Sr3Al2As4 (C2/c): calculated and measured properties

### Density
| source | value | notes |
|---|---|---|
| r2SCANh | 4.23 g/cm³ | calculated |
| r2SCAN+rVV10 | 4.27 g/cm³ | calculated |
| r²SCAN | 4.213 g/cm³ | calculated |
| HSE | 4.22 g/cm³ | calculated |
| experiment | 4.259 g/cm³ | monoclinic, 200 K, from X-ray cell |